| crystal | space group | system | method | remark | result | experiment |
|---|---|---|---|---|---|---|
| ScTaAu8 | P4/m | - | r²SCAN | - | polycrystalline transverse sound velocity 1.584 km/s; elastic-constant Debye temperature TD 205.1 K | - |
| tetragonal Zn2CdSTe2 | I-4m2 | - | r²SCAN | - | hole eff. mass (directional harmonic avg.) 0.254 m0 | - |
| L12 Pd3V | - | substitutional Cd on the Pd site, 1/24 substitution | r²SCAN | not the ground state | lattice parameter along the a axis 3.897 Å; average distance from the impurity site to the 12 nearest atoms 2.795 Å; change in average atomic volume 1.137 % | - |
| Ba5Sb4 | Cmce | (001) surface, 9.0 Å film | GGA-PBEsol | - | surface energy σ 0.43 J/m² | - |
| orthorhombic Hg4CdS2Se3 | Imm2 | - | PET-OMat-S+D3(BJ) (machine-learned potential) | - | formation energy -0.24 eV/atom | - |
| tetragonal intermetallic YScRuAg | P4mm | - | HSE | - | density of states N(E) averaged over approximately EF ± 0.4 eV 0.432 states/eV per atom | - |
| Hf4SeS | P-6m2 | neutral S vacancy, 24-atom cell, from the pure elements | r²SCAN | - | formation enthalpy 4.68 eV | - |
| monoclinic Pd2AsTe(010) slab | P2_1/c | film thickness 12.9 Å | GGA-PBEsol | - | calculated E_gap 0.00 eV | - |
| tetragonal indium gallium phosphide In4GaP5 | I-4 | - | optB88-vdW | - | calculated E_gap 0.81 eV | Ga0.2In0.8P (alloy, F-43m): band gap 1.54 eV (single crystal, 300 K, direct, absorption) |
| orthorhombic intermetallic Pt3AgCu2Al2 | Pmmm | substitutional Cd on the Cu site, 1/8 substitution | r²SCAN | - | density of states N(E) averaged over approximately EF ± 0.4 eV 0.263 states/eV per atom | - |
| CaScCuSe3 | P21/m | - | HSE | - | calculated direct band gap 1.317 eV | - |
| CrRu5 | P-62m | - | r²SCAN | - | lattice parameter along the a axis 4.657 Å; length of lattice vector c 4.225 Å; crystal density 11.66 g/cm^3; average distance from each atom to its closest neighbor 2.614 Å; mean interatomic distance between ruthenium and its 12 nearest neighbouring atoms 2.656 Å | - |
| Hf2SnSe5Te | Cm | sheet, 2 layers | r²SCAN+rVV10 | doubtful: the smearing may have much effect on the result | CBM depth below vacuum 5.55 eV | - |
| ScPd2Pb | Fm-3m | - | rMS-RPBEl | - | density of states N(E) averaged over approximately EF ± 0.4 eV 0.460 states/eV per atom | - |
| tetragonal yttrium copper phosphide YCu4P2 | P4_2/mnm | neutral Y monovacancy, 28 atoms per supercell, pure elements as reference | HSE | doubtful: it includes the strain energy of another functional's geometry | formation enthalpy 3.76 eV | - |
| tetragonal scandium palladium antimonide ScPd6Sb | P4/mmm | - | r²SCAN | - | atomic volume 16.0 Å³ per atom | - |
| Ag3Zn4Al4 | P-1 | - | GGA-PBEsol | without LO-TO splitting | highest-frequency Γ mode without LO–TO splitting 302 cm^-1 | - |
| monoclinic HgZnCd3SeTe4 | Pm | - | GW (G0W0@PBEsol) | - | calculated E_gap 0.76 eV | - |
| tetragonal intermetallic CaPd4Sn2 | I4/mcm | - | GGA-PBEsol | without LO-TO splitting | highest-frequency Γ mode without LO–TO splitting 225 cm^-1 | - |
| monoclinic potassium gallium chromium oxide KGaCr2O8 | C2/m | neutral Cr monovacancy, 36-atom supercell | r²SCAN | - | calculated largest gap near EF 1.613 eV; calculated gap between the highest occupied and lowest unoccupied levels 1.613 eV | - |
| Fe5PtPd3Ni | P4mm | (110) surface, 3.7 Å film | r²SCAN | - | average distance from each atom to its closest neighbor 2.520 Å; extent of the slab's atomic coordinates along the surface normal 1.912 Å; shortest interatomic contact 2.351 Å | - |
| orthorhombic erbium nickel carbide ErNiC2 | Amm2 | - | r²SCAN | - | density of states N(E) averaged over approximately EF ± 0.4 eV 0.984 states/eV per atom; spin polarisation near the Fermi level -73.18 %; largest local magnetic moment (spin contribution) 2.914 μB | - |
| monoclinic lithium ruthenium oxide LiRuO3 | C2/m | - | r²SCAN | - | lattice parameter along the a axis 4.936 Å; unit-cell edge length b 8.517 Å; length of lattice vector c 4.966 Å; crystal density 5.124 g/cm^3; average distance from each atom to its closest neighbor 1.954 Å; conventional unit-cell parameter β 104.4 ° | - |
| trigonal rubidium cadmium indium chloride RbCdInCl6 | P312 | neutral native Cl interstitial, 27 atoms per supercell, pure elements as reference | AM05 | doubtful: it includes the strain energy of another functional's geometry | formation enthalpy 0.84 eV | - |